DFT results

The Hᵢ⁰ defect in Ba1 Cu1 N1 (P1̄) (36 atoms per supercell) was studied in HSE, where its computed widest band gap in the vicinity of the Fermi level equals 0.531 eV and its computed HOMO-LUMO gap equals 0.000 eV.

Within r²SCAN, Al7 Co1 Cu2 Ni3 Pt1 (Amm2) (remark: doubtful: it includes the strain energy of another functional's geometry) is found to have an energy of mixing ΔE_mix (reference states: Co₂Ni₃Cu₂Al₇ and Pt₂Ni₃Cu₂Al₇, both in space group Amm2) of -1.055 meV atom⁻¹.

Y7Co2Te2 (Imm2) was studied in GGA-PBEsol, where its D(E) averaged from about 0.4 eV below to about 0.4 eV above EF equals 0.910 states/eV per atom.

Within r²SCAN, a neutral H interstitial in alpha-NbO2 (I41/a) (48-atom cell) is found to have a largest displacement magnitude among host-lattice atoms of 0.401 Å.

Within r²SCAN+D3(BJ)-ATM, the Cu_Al⁰ defect in Al1 Cu3 Nb2 (P6₃/mmc) (36 atoms per supercell) is found to have a D(E) averaged from about 0.4 eV below to about 0.4 eV above EF of 0.789 states/eV per atom, a DOS spin polarization near EF of -36.87 %, a total spin magnetic moment of the cell of 10.85 Bohr magnetons and a highest spin moment of any atom of 0.752 Bohr magnetons.

Within LDA, the (112̄0) B3 V1 surface (R3̄m) (4.4 Å thick film) is found to have a workfunction of 5.0 eV.

Within rev-vdW-DF2, Ga1 La2 Ni2 (Cmmm) is found to have a D(E) averaged from about 0.2 eV below to about 0.2 eV above EF of 0.716 states/eV per atom.

Within r²SCAN, Ga3NAs2 (Pmm2) is found to have an a of 3.743 Å, a lattice parameter b of 11.32 Å and a lattice parameter c of 5.213 Å.

Within GGA-PBEsol, the (100) surface of YPtZnAl2 (I4mm) (6.1 Å film) is found to have a workfunction of 4.1 eV.

the (110) ordered Rb₀.₅K₀.₅Br₀.₅I₀.₅ surface (P4/mmm) (6.9 Å thick film) was studied in r²SCAN, where its γ_surf equals 0.1 J/m2.

Within MGGAC, the (110) D03 Fe₃Ge surface (6.0 Å thick film) is found to have a workfunction of 4.7 eV.

Within revTPSS, the (100) Cd1 K2 Si1 Te4 surface (I4̄2m) (12.7 Å thick film) is found to have an ionisation energy of 5.3 eV.

Al3 Ga2 In1 P6 (C2) was studied in GGA-PBEsol, where its E_f equals -0.5 eV/atom.

The Mn_Pd defect in Pd2 Ta1 (Immm) (1 out of 18) was studied in r²SCAN+rVV10, where its substitution energy E_sub equals 0.9 eV.

Within r²SCAN, the (112̄0) Cs1 H1 Se1 surface (R3m) (8.4 Å thick film) is found to have an ionisation energy of 4.5 eV.

Within HSE, the (110) Sr1 Te4 Y2 surface (Cmcm) (8.3 Å thick film) is found to have a γ_surf of 0.4 J/m2.

Within r²SCAN, Pb3 S2 Se1 (P4/mmm) is found to have an a of 4.276 Å and a lattice parameter c of 18.13 Å.

Within HSE, Al1 La5 Mg4 (P4/mmm) is found to have a D(E) averaged from about 0.4 eV below to about 0.4 eV above EF of 0.803 states/eV per atom.

Within LDA, the (110) surface of CuAl5 (Pmmm) (9.0 Å film) (remark: doubtful) is found to have a D(E) averaged from about 0.2 eV below to about 0.2 eV above EF of 0.449 states/eV per atom.

Within GGA-PBEsol, the Teᵢ⁰ defect in Ag5 Bi1 Te6 (C2/m) (36-site supercell, all Δμ = 0 relative to the elemental phases) (remark: doubtful) is found to have a defect formation energy of 1.0 eV.

the (110) Al1 Ca2 Sr1 surface (P4mm) (8.2 Å thick film) was studied in r²SCAN, where its D(E) averaged from about 0.2 eV below to about 0.2 eV above EF equals 0.889 states/eV per atom.

Within MS2, Pt2Ge (P31m) is found to have a D(E) averaged from about 0.4 eV below to about 0.4 eV above EF of 0.219 states/eV per atom.

Br2 Cl2 Mg1 Rb2 (I4/mmm) was studied in PET-MAD-S 1.6 (machine-learned potential), where its compression modulus equals 21 GPa.

The Li_Ag defect in Ag1 Ca2 (I4/mmm) (1 out of 9) was studied in rMS-RPBEl, where its D(E) averaged from about 0.4 eV below to about 0.4 eV above EF equals 0.827 states/eV per atom.